First-principles data

compound  space group  functional  E<sub>VBM</sub> − E<sub>VBM</sub>(opposite spin) [eV]
BiMnO3  Pnma  r²SCAN+U  0.59